Calculated properties

bare θ-TaN(0001), ending in Ta, surface Ta atom (bonded to H and 3 N, and to C of the adsorbate; level with the adsorbate-free surface's top heavy atom) beside reacted HCOOH (split into CH2O (on Ta) and O (on Ta)), adsorbate coverage of 1.12 per nm²; r²SCAN ΔSCF on r²SCAN+rVV10 geometries (remark: its lab check passed, but had no case like this; the surface is metastable, as it has a lower form; other products may be lower); Ta 4f7/2 CLS relative to the substrate component -0.74 eV; initial-state component of the Ta 4f7/2 binding energy shift with respect to the substrate line -0.32 eV; final-state contribution to the Ta 4f7/2 core-level shift relative to the substrate peak -0.42 eV
(2×1)-reconstructed Si(100) surface with each dimer atom capped by one H, Ta atom (in a molecule with no bond to the surface; bonded to 5 N) of intact adsorbed Ta(NMe2)5, adsorbate coverage of 0.85 per nm²; PBEsol ΔSCF on r²SCAN+rVV10 geometries (remark: not checked against measurements; less sure for a transition metal in a compound); core-level shift ΔE$_B$ of Ta 4f7/2 referenced to Ta bonded to 5 N in isolated PDMAT molecules -0.71 eV